DFT results

hydrogen interstitial (H_i) in amorphous SnO$_2$, 156-atom sample no. 2, Fermi level at the conduction band minimum, against ½H2
functional: DD-PBE0
remark: a learned potential made the glass; the activation energy is too high, to judge by measurements on In-Ga-Zn oxides
ΔE$_f$(min) + ΔE$_m$(long-range) for charge state +1: 0.00 eV

densified amorphous SiO2, reaction Si-O + HCl → Si-Cl + H-O of one molecule with one Si-O bond, at one 1.64 Å bond picked for a low transition state, with the attacked Si bonded to 4 O, and the leaving O to 2 Si at an angle of 133° to the bond
functional: transition-state theory on r2SCAN+rVV10
remark: not checked against measurements; the glass is a bond-switching model; rough, as the saddle's unstable mode wasn't resolved; a higher saddle may lie on the way; no tunnelling or back reaction
log10 of the attempt frequency in s⁻¹ at 25 °C, including the zero-point energy factor: 12.2
base-10 logarithm of the unimolecular rate constant in s⁻¹ for reaction of the pre-reactive complex at 400 °C: 7.5
common logarithm of the rate per bond in s⁻¹ at sorption equilibrium with 1 bar of gas at 400 °C: 0.0
log10 of the attempt frequency in s⁻¹ at 400 °C, including the zero-point energy factor: 12.1
base-10 logarithm of the unimolecular rate constant in s⁻¹ for reaction of the pre-reactive complex at 900 °C: 9.4
common logarithm of the rate per bond in s⁻¹ at sorption equilibrium with 1 bar of gas at 900 °C: 2.2